{"compound": "Sc4Li3O5", "space_group": "P-3m1", "method": "r2SCAN+rVV10", "formation energy [eV/atom]": -2.65}
{"compound": "Ti7N8", "space_group": "P4/mmm", "method": "r²SCAN", "formation energy [eV/atom]": -1.74}
{"compound": "Nb4PS4", "space_group": "I4/mcm", "method": "r²SCAN", "formation energy [eV/atom]": -1.06}
{"compound": "Zr2InCBi", "space_group": "R3m", "method": "r²SCAN", "formation energy [eV/atom]": -0.60}
{"compound": "Ag32Cu15Ge2O64P15", "space_group": "P1", "method": "r²SCAN", "formation energy [eV/atom]": -1.22}
{"compound": "Bi2MgTe4", "space_group": "Cmc21", "method": "r2SCAN+rVV10", "formation energy [eV/atom]": -0.46}
{"compound": "Sn3Hf6C4", "space_group": "P-6m2", "method": "r²SCAN", "formation energy [eV/atom]": -0.85}
{"compound": "GaCaLiN2", "space_group": "P2_1/c", "method": "r2SCAN+rVV10", "formation energy [eV/atom]": -0.92}
{"compound": "Ir4Ho5Si10", "space_group": "P4/mbm", "method": "r²SCAN", "formation energy [eV/atom]": -0.96}
{"compound": "Mg14CuGdSe16", "space_group": "Fmm2", "method": "r²SCAN", "formation energy [eV/atom]": -1.42}
{"compound": "Ga2GeO5", "space_group": "P2/m", "method": "r²SCAN", "formation energy [eV/atom]": -1.95}
{"compound": "Ga3Cu12Rh", "space_group": "P4/mmm", "method": "r²SCAN", "formation energy [eV/atom]": -0.12}